Simulation summary

| Formula | Case | Functional | Remark | Result |
|---|---|---|---|---|
| Cu(111)/wz-Ga0.67Sc0.33N(0001)/Cu(111) heterostructure under short-circuit conditions | 8-cation-layer monodomain film, zigzag-chain ordering of the minority cation, abrupt interfaces, face-centered cubic copper strained to match | r2SCAN+rVV10 | this method missed its lab check; includes any change in the interface's bonding | ΔΦ_B for electrons (P away from electrode − P toward electrode) -0.03 eV; λ_eff -0.001 Å |
| CoAl(001)/PbZr0.5Ti0.5O3(001)/CoAl(001) capacitor (P4mm film, Co-terminated electrodes) under short-circuit boundary conditions | 17 cation planes thick, ending in (Zr,Ti)O2, ordered alloy, CsCl-type CoAl strained to fit the film, abrupt single-domain model | spin-polarized r2SCAN+rVV10 on geometries relaxed without spin | the same calculation in r2SCAN+rVV10 missed its lab check; sensitive to spin; a band edge is near the Fermi level in r2SCAN+rVV10, so carriers may spill into the film; includes any change in the interface's bonding | ΔΦ_B for electrons (P away from electrode − P toward electrode) 0.86 eV |
| a shorted capacitor of polar (Pca21) Hf0.5Zr0.5O2 (001) between W(110) electrodes | 8 cation planes thick, ordered alloy, bcc W strained to fit the film, abrupt single-domain model, polarization counted from cubic fluorite, with Nb in place of all the outermost cations and 1/2 O added for each outermost cation at its top interface, at the top electrode | r2SCAN+rVV10 | this method missed its lab check; includes any change in the interface's bonding | ΔΦ_B for electrons (P away from electrode − P toward electrode) 0.08 eV; λ_eff 0.006 Å |
| Pt(111)/wz-AlN(0001)/Pt(111) heterostructure under short-circuit conditions | 8 cation planes thick, fcc Pt strained to fit the film, abrupt single-domain model, with 1/3 N removed for each outermost cation at its top interface, at the top electrode | r2SCAN+rVV10 | this method missed its lab check; an electrode reconstructed; includes any change in the interface's bonding | ΔΦ_B for electrons (P away from electrode − P toward electrode) 1.49 eV; λ_eff 0.050 Å |
| shorted metal-ferroelectric-metal structure of Pca2_1 Hf0.5Zr0.5O2(001) with Ta(110) as top and bottom electrodes | t_FE = 8 cation layers, cation-ordered, Ta (bcc) strained to the FE, abrupt interfaces, single domain, P referenced to Fm-3m fluorite | LDA on r2SCAN+rVV10 geometries | the same calculation in r2SCAN+rVV10 missed its lab check; includes any change in the interface's bonding | ΔΦ_B for electrons (P away from electrode − P toward electrode) -0.54 eV |
| a shorted capacitor of wurtzite Al0.67Sc0.33N (0001) between Ti-ended TiN(111) electrodes | 8 cation planes thick, ordered alloy with zigzag chains of the rarer cation, rock-salt TiN strained to fit the film, abrupt single-domain model, with Hf in place of all the outermost cations at its top interface, at the bottom electrode | RPBE on r2SCAN+rVV10 geometries | the same calculation in r2SCAN+rVV10 missed its lab check; the electrode is strained by up to 5.6%; includes any change in the interface's bonding | ΔΦ_B for electrons (P away from electrode − P toward electrode) -1.23 eV |
| shorted MFM stack of ZrN(110)/o-Hf0.5Zr0.5O2(001) (Pca21)/ZrN(110) | single-domain ordered-alloy slab with 8 cation planes, rock-salt-structured ZrN strained to match it, abrupt contacts, P = 0 for cubic fluorite | LDA on r2SCAN+rVV10 geometries | the same calculation in r2SCAN+rVV10 missed its lab check; the electrode is strained by up to 6.4%; an electrode reconstructed; includes any change in the interface's bonding | ΔΦ_B for electrons (P away from electrode − P toward electrode) 0.22 eV |
| Pt(111)/wz-Al0.67Sc0.33N(0001)/Pt(111) heterostructure under short-circuit conditions | 8 cation planes thick, ordered alloy with zigzag chains of the rarer cation, fcc Pt strained to fit the film, abrupt single-domain model, with Ga in place of all the outermost cations at its top interface, at the bottom electrode | RPBE on r2SCAN+rVV10 geometries | the same calculation in r2SCAN+rVV10 missed its lab check; includes any change in the interface's bonding | ΔΦ_B for electrons (P away from electrode − P toward electrode) -0.40 eV |
| wurtzite-type ZnO(0001) capacitor with N-terminated VN(111) electrodes at zero bias | MFM stack with abrupt interfaces, single-domain FE of 8 cation layers, rock-salt-phase VN strained to the FE lattice | PBEsol on r2SCAN+rVV10 geometries | the same calculation in r2SCAN+rVV10 missed its lab check; an electrode reconstructed; a band edge is near the Fermi level in r2SCAN+rVV10, so carriers may spill into the film; includes any change in the interface's bonding | ΔΦ_B for electrons (P away from electrode − P toward electrode) 0.69 eV |
| MFM capacitor at V = 0 (film: Pca21 HfO2 (001), both electrodes: TaC (111) with C termination) | 8 cation planes thick, rock-salt TaC strained to fit the film, single domain, polarization counted from cubic fluorite | TASK on r2SCAN+rVV10 geometries | the same calculation in r2SCAN+rVV10 missed its lab check; an electrode reconstructed; an interface reacted; includes any change in the interface's bonding | ΔΦ_B for electrons (P away from electrode − P toward electrode) -0.95 eV |
| a shorted capacitor of polar (Pca21) Hf0.5Zr0.5O2 (001) between O-ended RuO2(100) electrodes | 8 cation planes thick, ordered alloy, rutile RuO2 strained to fit the film, abrupt single-domain model, polarization counted from cubic fluorite, with 1/2 O added and 1/2 H added for each outermost cation at its top interface, at the bottom electrode | PBEsol on r2SCAN+rVV10 geometries | the same calculation in r2SCAN+rVV10 missed its lab check; sensitive to spin; includes any change in the interface's bonding | ΔΦ_B for electrons (P away from electrode − P toward electrode) 1.39 eV |
| shorted metal-ferroelectric-metal structure of Pca2_1 HfO2(111) with Ru(0001) as top and bottom electrodes | 6 cation planes thick, hcp Ru strained to fit the film, abrupt single-domain model, polarization counted from cubic fluorite, with 1/2 N added for each outermost cation at its top interface, at the top electrode | r2SCAN+rVV10 | this method missed its lab check; includes any change in the interface's bonding | ΔΦ_B for electrons (P away from electrode − P toward electrode) -0.02 eV; λ_eff -0.003 Å |